DFT results

Task: estimate the r2SCAN+rVV10 result for Li7Mn2AgBi4 (space group Cm).
Answer: maximum local magnetic moment 4.17 Bohr magnetons, saturation magnetization 0.00 T and energy advantage of parallel spin alignment over the best alternative arrangement -112.3 meV per magnetic atom

Q: What does r2SCAN+rVV10 give for K3Sb2Cl9 (space group P321, trigonal)?
A: The V/N is 30.8 Å3/atom.

Task: estimate the DFT (r2SCAN) result for Mg2NiMn3O8 (space group P-1).
Answer: density ρ 4.55 g/cm3, ΔE vs. competing phases 25 meV atom⁻¹ and cohesive energy of the solid 5.10 eV per atom

Q: What does PBEsol+DMFT at 600 K with a fixed double counting, paramagnetic give for Y4RhC2O (space group P6_3/mmc, hexagonal) (double counting: fixed, kelvin: 600)?
A: The DMFT gap in the paramagnetic phase is 0.0 eV, the m*/m_band (DMFT) is 1.1, the γ per formula unit (DMFT) is 3.6 mJ/(mol K²), the maximum single-axis long-lived local moment of the paramagnetic phase from DMFT is 0.1 Bohr magnetons and the maximum instantaneous local moment along a single axis (DMFT) is 1.16 Bohr magnetons.

Q: What does DFT (r2SCAN) give for FeAl(PO4)2 (space group C2, monoclinic)?
A: The density ρ is 2.50 g/cm3, the ΔE vs. competing phases is 16 meV atom⁻¹ and the cohesive energy of the solid is 5.62 eV per atom.

Q: What does r2SCAN+U give for RbFe2F7 (space group Ima2, orthorhombic)?
A: The calculated band gap is 3.89 eV.

Task: estimate the DFT (r2SCAN) result for AgBr (space group P6_3/mmc, hexagonal).
Answer: density ρ 6.39 g/cm3, ΔE vs. competing phases -50 meV atom⁻¹ and cohesive energy of the solid 2.55 eV per atom
Measurements on AgBr (Fm-3m) find a cohesive energy of 496.8 kJ/mol, or 2.5745 eV per atom (298 K). Measurements on AgBr (bromargyrite, rock salt, Fm-3m) find a density of 6.4772 g/cm³ (299 K, X-ray diffraction).

Task: estimate the r2SCAN+rVV10 result for Li6LaGe2 (space group P-3m1, trigonal) (remark: the magnetic order is undecided).
Answer: net spin moment 0.05 Bohr magnetons per atom

Q: What does PET-MAD, harmonic (on a structure that the potential relaxed and DFT didn't) give for C6P2O5 (space group P321, trigonal)?
A: The lowest zone-center optical phonon frequency (MLIP, imaginary shown as negative) is -105 cm-1, the ω_max(Γ) (MLIP, no LO-TO splitting) is 1457 cm-1, the MLIP-predicted frequency of the softest cell-doubling mode (negative for an unstable mode) is -105 cm-1, the most negative phonon frequency (MLIP, 0 if no imaginary modes) is -105 cm-1 and the highest phonon frequency from a machine-learned interatomic potential is 1462 cm-1.

Q: What does DD-RSH-CAM with spin-orbit coupling give for TlCaI3 (space group Cmcm)?
A: The calculated smallest vertical gap relative to the band gap E_g, both from DD-RSH-CAM is 0.08 eV.

Q: What does DFT (r2SCAN) give for Dy2SiTe (space group Fd-3m, cubic)?
A: The formation energy is -1.29 eV per atom.

Q: What does DFT (PBE) give for ZrV2H4 (space group I4_1/a, tetragonal)?
A: The V/N is 8.4 Å3/atom.